In2S5 (space group C2/c) | derived from a calculation of effective masses (r²SCAN on HSE06+D3's structure, without spin-orbit coupling) | in-plane electron effective mass anisotropy m*_max/m*_min (r2SCAN): 1.47 | lightest in-plane electron effective mass (r2SCAN): 0.33 mₑ
In2Se5 (space group C2/c) | derived from a calculation of effective masses (r²SCAN on HSE06+D3's structure, without spin-orbit coupling) | in-plane electron effective mass anisotropy m*_max/m*_min (r2SCAN): 3.58 | lightest in-plane electron effective mass (r2SCAN): 0.23 mₑ